Computed values

orthorhombic W$_{2}$NbB$_{4}$ (space group Immm, #71) by DFT-r2SCAN → ⟨q$_{Bader}$⟩(Nb) 1.45 e, ⟨q$_{Bader}$⟩(W) 0.80 e, ⟨q$_{Bader}$⟩(B) -0.76 e
trigonal Np$_{2}$AcCs$_{3}$O$_{9}$ (space group P-3m1, #164) by r2SCAN+U → ⟨q$_{Bader}$⟩(Cs) 0.84 e, ⟨q$_{Bader}$⟩(Ac) 2.32 e, ⟨q$_{Bader}$⟩(Np) 2.81 e, ⟨q$_{Bader}$⟩(O) -1.16 e
monoclinic Ga$_{3}$AgY$_{2}$ (space group Cm, #8) by DFT-r2SCAN → ⟨q$_{Bader}$⟩(Y) 1.61 e, ⟨q$_{Bader}$⟩(Ag) -0.98 e, ⟨q$_{Bader}$⟩(Ga) -0.74 e
orthorhombic ZnNiTa (space group Pmma, #51) by DFT-r2SCAN → ⟨q$_{Bader}$⟩(Ta) 0.97 e, ⟨q$_{Bader}$⟩(Ni) -0.70 e, ⟨q$_{Bader}$⟩(Zn) -0.27 e